DFT results

## monoclinic hafnia (P2$_{1}$/c), complex formed by substitutional nitrogen on the oxygen site and substitutional niobium on the hafnium site, charge -1, spin 1/2, on the O site with 4 Hf at a mean 2.20 Å, about C1 symmetry, nucleus: O with 2 Hf at 2.03 to 2.12 Å and 1 Nb at 2.10 Å, 2.1 Å from the atom with the most spin
r²SCAN on HSE06 geometries results
remark: the sign means little, as η is near 1
quadrupole coupling eQVzz/h of ¹⁷O: 1.17 MHz